DFT results

| crystal | symmetry | system | method | remark | result |
|---|---|---|---|---|---|
| ordered In0.25Ga0.75As0.5Sb0.5 | Amm2, orthorhombic | at 6 GPa | DFT-r2SCAN | - | longest Ga bond length in the first coordination shell 2.570 Å; volume change -8.308 % |
| ordered CuGaS0.5Te1.5 | C2, monoclinic | +2% biaxial strain in the (001) plane | DFT-HSE06 | - | longest Ga bond length in the first coordination shell 2.651 Å; lattice strain Δd/d0 of the (001) planes -1.729 % |
| ordered Sc0.25Ga0.25Al0.5N | Cmmm, orthorhombic | -1.2% uniaxial strain along [100] | DFT-r2SCAN | - | longest Ga bond length in the first coordination shell 2.079 Å; ⟨ε⊥⟩ 0.266 % |
| InGaS2 | P21/m | +1.6% biaxial strain in the (010) plane | DFT-HSE06 | - | longest Ga bond length in the first coordination shell 2.369 Å; lattice strain Δd/d0 of the (010) planes -0.124 % |
| In2Ga2AsSbP2 | Pm | at 0.5 GPa | DFT-HSE06 | - | longest Ga bond length in the first coordination shell 2.597 Å; volume change -0.751 % |
| GaAl3P3Sb | Cm | at 2 GPa | DFT-HSE06 | - | longest Ga bond length in the first coordination shell 2.427 Å; volume change -2.439 % |
| InGa2P2Sb | Imm2 | -2.25% uniaxial strain along [010] | DFT-HSE06 | - | longest Ga bond length in the first coordination shell 2.584 Å; ⟨ε⊥⟩ 0.541 % |
| ordered In0.75Ga0.25P0.5Sb0.5 | C2, monoclinic | +3% biaxial strain in the (100) plane | DFT-r2SCAN | - | longest Ga bond length in the first coordination shell 2.691 Å; lattice strain Δd/d0 of the (100) planes -3.202 % |
| monoclinic gallium oxide | - | -4.5% biaxial strain in the (001) plane | DFT-r2SCAN | - | longest Ga bond length in the first coordination shell 2.021 Å; lattice strain Δd/d0 of the (001) planes 3.535 % |
| ordered AgGaS0.5Te1.5 | C2, monoclinic | at 1.5 GPa | DFT-HSE06 | - | longest Ga bond length in the first coordination shell 2.618 Å; volume change -2.912 % |
| ordered Al1.5Ga0.5CO | Fmm2, orthorhombic | - | DFT-r2SCAN | - | longest Ga bond length in the first coordination shell 1.905 Å |
| GaCl2I | P-1, triclinic | at 2 GPa | HSE06+D3 | - | longest Ga bond length in the first coordination shell 2.135 Å; volume change -16.82 % |
| Ga2SeTe2 | Cc | -1.5% biaxial strain in the (010) plane | DFT-r2SCAN | - | longest Ga bond length in the first coordination shell 2.684 Å; lattice strain Δd/d0 of the (010) planes 0.799 % |
| InAl3Ga3P4Sb3 | Cm | +3% biaxial strain in the (001) plane | DFT-HSE06 | - | longest Ga bond length in the first coordination shell 2.716 Å; lattice strain Δd/d0 of the (001) planes -2.188 % |
| CdInGaSe2Te2 | C2, monoclinic | at 1 GPa | DFT-r2SCAN | - | longest Ga bond length in the first coordination shell 2.611 Å; volume change -2.995 % |
| ordered Al0.75Ga0.25O | P1, triclinic | - | DFT-r2SCAN | - | longest Ga bond length in the first coordination shell 1.944 Å |
| ordered In0.75Ga0.25P0.75As0.25 | Amm2, orthorhombic | - | DFT-HSE06 | - | longest Ga bond length in the first coordination shell 2.500 Å |
| Ga2AlN2P | Imm2, orthorhombic | +1% biaxial strain in the (100) plane | DFT-HSE06 | - | longest Ga bond length in the first coordination shell 2.024 Å; lattice strain Δd/d0 of the (100) planes -0.479 % |
| Ga3AlSb4 | Amm2 | +2.4% uniaxial strain along [001] | DFT-HSE06 | - | longest Ga bond length in the first coordination shell 2.673 Å; ⟨ε⊥⟩ -0.692 % |
| LiCuGa2Se2S2 | C2, monoclinic | - | DFT-HSE06 | - | longest Ga bond length in the first coordination shell 2.409 Å |
| MgIrGa | I4mm, tetragonal | -1% biaxial strain in the (001) plane | DFT-r2SCAN | doubtful | longest Ga bond length in the first coordination shell 3.299 Å |
| GaAl4N5 | Immm | at 9 GPa | DFT-r2SCAN | - | longest Ga bond length in the first coordination shell 2.061 Å; volume change -3.066 % |
| Ga5AlP4Sb2 | Pmm2, orthorhombic | -1.5% biaxial strain in the (001) plane | DFT-HSE06 | - | longest Ga bond length in the first coordination shell 2.594 Å; lattice strain Δd/d0 of the (001) planes 1.290 % |
| Ag2Ga2GeO6 | C2/m, monoclinic | at 9 GPa | DFT-PBEsol | - | longest Ga bond length in the first coordination shell 1.982 Å; volume change -8.513 % |